{"formula": "Ag₂Pd₃Sn", "sg": "C2/m, monoclinic", "case": "(010) facet, 8.3 Å film", "xc": "DFT-r2SCAN", "WF [eV]": 4.56}
{"formula": "ScCo", "sg": "Pm3̄m, cubic", "case": "(110) facet, 13.0 Å film", "xc": "DFT-r2SCAN", "WF [eV]": 4.07}
{"formula": "LaRhSb₂", "case": "(100)-oriented film, about 13 Å thick (on the ordered crystal's own axes)", "xc": "N12", "WF [eV]": 3.28}
{"formula": "PtInF₆", "sg": "C2/m, monoclinic", "case": "two-dimensional crystal, 2 layers", "xc": "MVS", "WF [eV]": 6.39}
{"formula": "AgCuGa₄", "sg": "P4/mmm, tetragonal", "case": "(101) facet, 10.2 Å film", "xc": "DFT-r2SCAN", "WF [eV]": 4.36}
{"formula": "CaIrSn", "sg": "P-62m", "case": "(10-10) surface, 12.4 Å film", "xc": "DFT-HSE06", "WF [eV]": 2.96}
{"formula": "CaCo2Si2", "case": "(100) film, about 10 Å thick, with Zn for the outermost Co", "xc": "HISS", "WF [eV]": 4.43}
{"formula": "Sr₃Au₂Ge₂", "case": "(001)-oriented film, about 14 Å thick (on the ordered crystal's own axes), with Ca for the outermost Sr", "xc": "DFT-r2SCAN", "WF [eV]": 3.43}